{"compound": "In2GaSb3", "space_group": "Pm", "system": "Sn substituting for Sb (site 2 of 6), 1 in 12", "method": "PET-OMAD-S (machine-learned potential)", "substitutional energy [eV]": 0.66}
{"compound": "ordered Cd0.5Hg0.5Te", "space_group": "Cm", "method": "r2SCAN meta-GGA", "average bond length from Cd to its 4 closest atoms [Å]": 2.841}
{"compound": "α-quartz SiO2", "space_group": "P3221", "system": "(0001) surface, slab thickness = 9.1 Å", "method": "r2SCAN meta-GGA", "remark": "doubtful: it includes the strain energy of another functional's geometry", "specific surface energy [J/m^2]": 2.57, "observed": "SiO2 (quartz, P3121): mean surface energy 0.78 J/m² (powder)"}
{"compound": "titanium tungsten chromium carbide (TiWCr2C2)", "space_group": "P4mm", "system": "(110) surface, slab thickness = 8.5 Å", "method": "DFT (PBEsol)", "remark": "doubtful", "electron work function [eV]": 4.63}
{"compound": "Ga2AlSbAs2", "space_group": "Cm", "method": "HSE06@PBE", "calculated band gap Eg [eV]": 0.92}
{"compound": "ReSTe", "space_group": "F-43m", "system": "(001) surface, slab thickness = 10.0 Å", "method": "DFT (PBEsol)", "⟨dNN⟩ [Å]": 2.450, "film thickness (nucleus to nucleus) [Å]": 8.095, "shortest interatomic distance [Å]": 2.269}
{"compound": "In3GaSe4", "space_group": "P21/m", "method": "PBE+D3(BJ)", "CBM effective mass [m0]": 0.08}
{"compound": "HfZrS3Se", "space_group": "P3m1", "system": "Bi substituting for Se, 1 in 4", "method": "SevenNet-l3i5+D3(BJ) (machine-learned potential)", "substitutional energy [eV]": 2.77}
{"compound": "CoPtPdNi intermetallic", "space_group": "P4mm", "method": "PET-OMat-S (machine-learned potential)", "E_form [eV per atom]": -0.04}
{"compound": "manganese bromide (MnBr2)", "system": "Li incorporated on the Mn sublattice (Li(Mn)) in a sheet, doped with 25% lithium", "method": "PBE+U", "calculated largest energy gap near the Fermi level [eV]": 3.240, "calculated highest occupied to lowest unoccupied eigenvalue gap [eV]": 0.000}
{"compound": "3R-CuGaO2", "method": "r2SCAN meta-GGA", "a-axis length [Å]": 2.966, "unit cell dimension c [Å]": 17.15, "density [g/cm^3]": 6.302, "⟨dNN⟩ [Å]": 1.884, "shortest interatomic distance [Å]": 1.850, "observed": "a = 2.977, c = 17.171 Å (delafossite), density 6.034 g/cm³ (X-ray)"}
{"compound": "Au2HgSiTe4", "space_group": "I-42m", "method": "DFT-LDA", "density [g/cm^3]": 8.019, "⟨dNN⟩ [Å]": 2.610, "a-axis length [Å]": 6.236, "unit cell dimension c [Å]": 12.07, "average bond length from Au to its 4 closest atoms [Å]": 2.667}